Computed values

At the HSE06+D3(BJ) level, CdBrI (space group No. 186) (4 GPa) shows a calculated lowest direct bandgap of 3.160 eV. At the r2SCAN+D3(BJ) level, Sb4SSe3Te2 (space group No. 160) shows a calculated lowest direct bandgap of 0.489 eV. At the r2SCAN+rVV10 level, CsKGe2H6 (space group Pm) shows a calculated lowest direct bandgap of 2.865 eV. According to GGA-PBEsol, AlB2N2P (space group No. 156) (4 GPa) (remark: doubtful: the gap is so narrow that the bands may be crossed or inverted) has a calculated lowest direct bandgap of 1.029 eV.